DFT results

Calculations on MgHgIn (P4mm) (wavelength: 300, thickness: 10) with PBEsol yield a least plasma energy over polarisations of 7.40 eV, a ratio of the second-greatest to the greatest of the three principal plasma energies of 1, a reflectance at 300 nm of 84 %, a plasmonic quality −ε1/ε2 at 300 nm of 3.54, a lightness L* of 95 and a redness a* of 0.00.
With PBEsol, we obtain for ScNi4P2 (P4_2/mnm) (wavelength: 633, thickness: 10) a least plasma energy over polarisations of 2.63 eV, a ratio of the second-greatest to the greatest of the three principal plasma energies of 0.76, a reflectance at 633 nm of 54 %, a plasmonic quality −ε1/ε2 at 633 nm of 0.31, a lightness L* of 73 and a redness a* of 5.
With r2SCAN+rVV10, we obtain for Re2O3NF2 (Pmmm) a least plasma energy over polarisations of 1.83 eV, a share of sunlight that a flat surface absorbs of 44 %, a plasmonic quality −ε1/ε2 at 633 nm of 3.83, a reflectance at 633 nm of 59 %, a transmittance of daylight through a film 10 nm thick of 83 % and a contrast of the reflectance between polarisations at 633 nm of 88 points.
Calculations on Ti2O3F (P4/mmm) (wavelength: 633, thickness: 10) with PBEsol yield a least plasma energy over polarisations of 2.09 eV, a width of the clear window above the lowest plasmon of 0.66 eV, a reflectance at 633 nm of 44 %, a plasmonic quality −ε1/ε2 at 633 nm of 0.00, a lightness L* of 42 and a redness a* of 38.